We ran r²SCAN on a (010)-oriented slab of PdMnTe4 (~8 Å slab cut parallel to the {11-20} planes of the hexagonal parent structure) and found that its maximum spin magnetic moment on a single atom is 3.805 Bohr magnetons. We ran r²SCAN on La2SrS2F4 (#139) and found that its computed Eg (direct) is 2.231 eV. We ran r²SCAN-L on the point defect In_Cd (site 2 of 4) in Cd4GeSe6 (#9) (site fraction 1/16) (remark: doubtful: it includes the strain energy of another functional's geometry) and found that its substitutional energy is 0.68 eV. When a (110)-oriented surface of YSrO (#12) (thickness t = 7.8 Å) is calculated with r²SCAN, the average distance from each atom to its closest neighbor is 2.778 Å, the geometric slab thickness excluding atomic radii is 6.695 Å and the shortest nearest-neighbor distance is 2.146 Å. We ran r²SCAN on the (010) surface of Ca3Pt4Si2 (C2/m) (4.2 Å film) and found that its γ_surf is 1.12 J m⁻². We ran PET-OMat-S (machine-learned potential) on the point defect Zr_La (15-fold site) in AlLa3O (#63) (site fraction 1/18) and found that its substitutional energy is 0.48 eV. When BaRhIrSn2 (I-4m2) is calculated with OFR2 (remark: doubtful: it includes the strain energy of another functional's geometry), the heat of formation is -0.54 eV atom⁻¹. When Ti4Sc4Si3Ge (#107) is calculated with PET-OMAD-S (machine-learned potential), the S-wave velocity of the polycrystalline material is 3.658 km s⁻¹ and the ΘD (elastic) is 464.5 K. When an atomically thin sheet of Sn3TiS7Se (#6) (1-layer) is calculated with rev-vdW-DF2, the heat of formation is -0.61 eV atom⁻¹. We ran r²SCAN+D3(BJ) on an atomically thin sheet of NiO2 (#186) (layer count 2) and found that its energy of cleavage is 0.37 J m⁻². When beta1-ThK2F6 is calculated with HSE, the computed largest spacing between adjacent energy levels near the Fermi level is 8.918 eV and the computed gap between the highest occupied and lowest unoccupied levels is 8.918 eV. When a (100)-oriented surface of Cr8V (#139) (thickness t = 17.0 Å) is calculated with HSE (remark: doubtful: a missing or small moment may come from starting with too little spin, or none), the electron work function is 4.16 eV.